We ran DFT-PBEsol on Y2C3N6 [C2/m] (uniaxially strained by +2% along [010], zero transverse strain) (remark: doubtful) and found that its hole effective mass m_h* harmonically averaged over directions is 1.491 m_0.
We ran rev-vdW-DF2 on La2Te2S [R-3m] and found that its hole effective mass m_h* harmonically averaged over directions is 1.559 m_0.
When Zr2Sn3SSe9 [P3m1] is calculated with r²SCAN+D3(BJ), the hole effective mass m_h* harmonically averaged over directions is 0.310 m_0.
When Cs6O2ClBr [Cmmm] is calculated with TASK (remark: doubtful), the hole effective mass m_h* harmonically averaged over directions is 1.331 m_0.
We ran DFT-PBEsol on GaAlAg2Se4 [I-4] (under biaxial strain of -0.8% in the (001) plane) and found that its hole effective mass m_h* harmonically averaged over directions is 0.222 m_0, its E_strain is 0.574 meV atom⁻¹ and its average in-plane stress (σ_xx + σ_yy)/2 (tensile > 0) is -0.458 GPa.
We ran MVS on BN (boron nitride) [R3m] and found that its hole effective mass m_h* harmonically averaged over directions is 0.659 m_0.
We ran r²SCAN+D3(BJ) on Al2Cd2Te5 [P-3m1] and found that its hole effective mass m_h* harmonically averaged over directions is 0.503 m_0.
We ran r²SCAN+D3(BJ) on Br (bromine) [Cmce] (pressurized to 1 GPa) (remark: doubtful) and found that its hole effective mass m_h* harmonically averaged over directions is 2.042 m_0.
When Ag3P11 [Cm] is calculated with DFT-PBEsol, the hole effective mass m_h* harmonically averaged over directions is 0.321 m_0.
When C6Br8O4 [P-1] (pressurized to 3 GPa) is calculated with r²SCAN+D4, the hole effective mass m_h* harmonically averaged over directions is 2.060 m_0.
When Kr (krypton) [Fm-3m] (pressurized to 6 GPa) is calculated with mBEEF (remark: doubtful), the hole effective mass m_h* harmonically averaged over directions is 1.185 m_0.
When Hf4Y3LaO14 [R-3m] (biaxially strained by -1.5% in the (0001) plane, cell otherwise fixed) is calculated with DFT-r2SCAN (remark: doubtful), the hole effective mass m_h* harmonically averaged over directions is 0.778 m_0.
When InAl2P2As [Imm2] is calculated with DFT-r2SCAN, the hole effective mass m_h* harmonically averaged over directions is 0.291 m_0.
We ran DFT-r2SCAN on palmierite-type Ba3Nb2O8 [R-3m] (+1% biaxial strain in the (0001) plane, other dimensions held) (remark: doubtful) and found that its hole effective mass m_h* harmonically averaged over directions is 2.326 m_0.
When ScLuGe2O7 [C2] is calculated with DFT (LDA), the hole effective mass m_h* harmonically averaged over directions is 2.359 m_0.
When NbScSrBaO6 [R3] is calculated with LAK (remark: doubtful), the hole effective mass m_h* harmonically averaged over directions is 2.737 m_0.
When AuK3Cs2O2Te [P-4m2] (same cell size and shape as K3Rb2AuO2Te) is calculated with DFT (LDA) (remark: doubtful), the hole effective mass m_h* harmonically averaged over directions is 1.176 m_0.
When GeSi5 [P-3m1] (+1% uniaxial deformation along [0001]) is calculated with GFN1-xTB (tight binding), the hole effective mass m_h* harmonically averaged over directions is 0.241 m_0, the E_strain is 0.945 meV atom⁻¹ and the uniaxial normal stress (compression negative) is 1.357 GPa.
We ran r²SCAN+D3(BJ) on C4H10N4O2 [P-1] (pressurized to 4 GPa) (remark: doubtful: the cell isn't fully relaxed) and found that its hole effective mass m_h* harmonically averaged over directions is 5.644 m_0.
We ran DFT (LDA) on C9H5N [P-1] (pressurized to 4 GPa) and found that its hole effective mass m_h* harmonically averaged over directions is 2.234 m_0.
When C10H2I2O2S2 [P21/c] (at 6 GPa) is calculated with r²SCAN+D3(BJ), the hole effective mass m_h* harmonically averaged over directions is 2.401 m_0.
When C6Cl6 [P21/c] (-0.5% biaxial strain in the (100) plane) is calculated with r²SCAN+D3(BJ), the hole effective mass m_h* harmonically averaged over directions is 3.166 m_0, the E_strain is 0.108 meV atom⁻¹ and the average in-plane stress (σ_xx + σ_yy)/2 (tensile > 0) is -0.113 GPa.
When NaMgSb [P4/nmm] (-2% uniaxial strain along [110]) is calculated with DFT-PBEsol, the hole effective mass m_h* harmonically averaged over directions is 0.384 m_0, the E_strain is 1.315 meV atom⁻¹ and the uniaxial normal stress (compression negative) is -0.719 GPa.
When GaBN2 [P-4m2] (+2% uniaxial deformation along [110]) is calculated with DFT (LDA) (remark: doubtful: the result may have an error that comes from the set-up or the analysis), the hole effective mass m_h* harmonically averaged over directions is 0.552 m_0.
We ran TPSS on Ga2Al2NP3 [Cm] (+1% biaxial strain in the (100) plane) and found that its hole effective mass m_h* harmonically averaged over directions is 0.275 m_0.
When Zn3Mg3Se5Te [P3m1] is calculated with HLE16, the hole effective mass m_h* harmonically averaged over directions is 0.493 m_0.
We ran vdW-DF on CS2 (carbon disulphide) [P4_2/mnm] (under biaxial strain of +1.5% in the (001) plane) (remark: doubtful) and found that its hole effective mass m_h* harmonically averaged over directions is 1.065 m_0.
We ran DFT-r2SCAN on cotunnite HfO2 [Pnma] and found that its hole effective mass m_h* harmonically averaged over directions is 1.057 m_0.
We ran DFT-HSE06 on CuV2O6 [P-1] (+2% uniaxial strain along [001]) (remark: doubtful) and found that its hole effective mass m_h* harmonically averaged over directions is 2.598 m_0.
We ran DFT (LDA) on C30H36Br2N2O4 [P-1] (remark: doubtful) and found that its hole effective mass m_h* harmonically averaged over directions is 3.229 m_0.
We ran DFT-r2SCAN on Sn2PbSrO6 [I-42m] (under biaxial strain of +3% in the (100) plane) and found that its hole effective mass m_h* harmonically averaged over directions is 1.230 m_0, its median optical transition energy is 7.259 eV and its average in-plane stress (σ_xx + σ_yy)/2 (tensile > 0) is 8.021 GPa.
When Ba3SrNi4O8 [Imm2] (-0.5% uniaxial strain along [001]) is calculated with DFT-PBEsol (remark: doubtful), the hole effective mass m_h* harmonically averaged over directions is 1.167 m_0.